Simulation summary

- diamond cubic Si, Ta interstitial (Ta$_\text{i}$), charge +1, spin 1, about C3v symmetry, nucleus: Ta with 10 Si at 2.44 to 2.81 Å, part of the defect and with the most spin: DD-PBE0 on HSE06 geometries (remark: transition-metal guests' couplings missed their lab check; the ground state is unsure; sensitive to the k-mesh; much of the isotropic part may be the PAW potential's error; the PAW potential made test molecules' isotropic parts too large; the orbital term is left out, and may be large; the isotropic part lacks core polarization) isotropic part a$_{iso}$ of the ¹⁸¹Ta hyperfine tensor -91.0 MHz
- β-Si$_{3}$N$_{4}$, Ta interstitial (Ta$_\text{i}$), charge +3, spin 1, about S6 symmetry, nucleus: Ta with 6 N at 2.34 Å, part of the defect and with the most spin: PBEsol on HSE06 geometries (remark: transition-metal guests' couplings missed their lab check; much of the isotropic part may be the PAW potential's error; the PAW potential made test molecules' isotropic parts too large; the orbital term is left out, and may be large; the isotropic part lacks core polarization) isotropic part a$_{iso}$ of the ¹⁸¹Ta hyperfine tensor -240 MHz